Calculated properties

When the gas-phase reaction Ni(tmeda)Cl$_2$ + F → Ni(CH$_3$N(CH$_2$)CH$_2$CH$_2$N(CH$_3$)CH$_3$)Cl$_2$ + HF (tmeda: tetramethylethylenediamine) is calculated with PW6B95-D3(BJ)//ωB97X-D3(BJ) (remark: the same calculation in ωB97M-V missed its lab check on transition metals' reaction enthalpies; spin-contaminated), the ΔH of reaction at 298 K is -223.5 kJ mol⁻¹. We ran HSE06-D3(BJ)//r2SCAN+rVV10 on the etch step (*Si)2(*SiH)Si• + F2(g) → (*Si)2(*SiH)SiF + F(g) (the dangling bond taking F from F2) on silicon (100) surface in the 2×1 reconstruction with one hydrogen atom at each end of every dimer (in-plane cell area of 1.18 nm²) (remark: its k-points omit Γ, so the gap may be too wide) and found that its calculated E$_{gap}$ (thin slab, incl. surface states, before reaction) is 1.48 eV, its highest occupied orbital energy of the initial slab on the absolute vacuum scale is -5.30 eV and its lowest unoccupied orbital energy of the initial slab on the absolute vacuum scale is -3.83 eV. When the band of the Si-O stretch of OH bonded to Si (mixed with the bend of OH bonded to Si; motion of the slab's own bonds; the higher in wavenumber of 2 such; one mode per cell) at the reacting site before the step Zr-O-H* + Hf(NMe2)4 → Zr-O-Hf(NMe2)3* + HNMe2 (earlier: ZrCl4 binds at O-H and loses Cl as HCl, then H2O replaces the grafted group's Cl with OH, releasing HCl (three times)) on α-cristobalite SiO$_2$(101) surface with 4.9 single silanol groups per nm² (simulation cell of 1.6 nm²) is calculated with r2SCAN+rVV10 (remark: not checked against measurements), the integrated IR absorption intensity per cell, polarised along the surface normal is 18 km/mol. When a shorted capacitor of polar (Pca21) Hf0.5Zr0.5O2 (001) on Ti-ended TiN(111) and under Mo(110) (8 cation planes thick, ordered alloy, rock-salt TiN and bcc Mo strained to fit the film, abrupt single-domain model, polarization counted from cubic fluorite, polarized away from the top interface, planes counted from the interface that the polarization points away from) is calculated with r2SCAN+rVV10 (remark: not checked against measurements; the film became distorted at an interface), the DOS(E$_F$) of cation plane 1 is 0.11 per eV per cation, the DOS(E$_F$) of cation plane 2 is 0.0074 per eV per cation, the DOS(E$_F$) of cation plane 3 is 0.00043 per eV per cation, the DOS(E$_F$) of cation plane 4 is 8.5e-05 per eV per cation, the DOS(E$_F$) of cation plane 5 is 0.00051 per eV per cation and the DOS(E$_F$) of cation plane 6 is 0.0080 per eV per cation.